Computed values

formula, symmetry, functional, max. phonon frequency [1/cm], frequency of the highest longitudinal optical (LO) mode at the Γ point [1/cm], first moment of the normalized phonon density of states [1/cm], Debye temperature from the mean phonon frequency [K], maximum phonon gap width Δω_max [1/cm], E_ZPE [meV atom⁻¹]
silver hexafluoroantimonate, R-3, r²SCAN, 678, 678, 268, 513, 241, 49.8